{"formula": "K2ZrRuO6", "sg": "Amm2", "xc": "revTPSS", "electronic DOS in a window of about ±0.2 eV centered on the Fermi energy [states/eV per atom]": 0.297}
{"formula": "ScZnIn2 intermetallic", "sg": "P4/mmm", "xc": "AM05", "electronic DOS in a window of about ±0.2 eV centered on the Fermi energy [states/eV per atom]": 0.329, "average Fermi velocity [10⁵ m/s]": 7.727}